DFT results

[DFT (r2SCAN)] YNiSn3 (space group Pbcm): (ρλ)_max (worst transport axis) = 37.0 ×10⁻¹⁶ Ω m²
[r2SCAN+rVV10] Sr2Ag4BiSb3 (space group P-4m2): Sb 5s orbital occupancy per atom = 1.8, band center ε_5s − E_F of occupied Sb states = -9.53 eV, Sb 5p orbital occupancy per atom = 4.2, band center ε_5p − E_F of occupied Sb states = -2.80 eV
[r2SCAN+U] monoclinic manganese metavanadate: average partial charge on manganese by Bader partitioning = 1.67 e, average partial charge on vanadium by Bader partitioning = 2.34 e, average partial charge on oxygen by Bader partitioning = -1.06 e
[DFT (r2SCAN)] CaRh2Cu4 (space group I4/mmm): slope of ln(magnetic moment) vs. ln(volume) = 1.70, bulk modulus of elasticity = 138 GPa
[DFT (r2SCAN)] IrPtGe4 (space group I4_1/amd): real dielectric function ε_1(633 nm) = -6.3, imaginary part of the dielectric constant at a wavelength of 633 nm = 16
[DFT (r2SCAN)] Zr6C4P (space group Cmcm): electric field gradient V_zz at P = -3.13 ×10²¹ V/m², EFG asymmetry (P) = 0.74
[r2SCAN+rVV10 shifted to the HSE06 gap] NH4K5Zn4Sn5S17 (space group I-4m2): theoretical absorption onset relative to the band gap = 0.19 eV, direct absorption onset at α = 10 μm⁻¹ = 3.61 eV, optical absorption coefficient for vertical transitions at a wavelength of 589 nm = 0.00 per μm, theoretical maximum power conversion efficiency of a 0.5 μm thick solar cell from direct absorption = 6.8 %
[DFT (r2SCAN)] Ca4PdZn (space group P4/mmm): L* value = 87, CIELAB red-green coordinate a* = -7, b* (CIELAB color) = 19, chroma in the CIE L*a*b* colour space = 20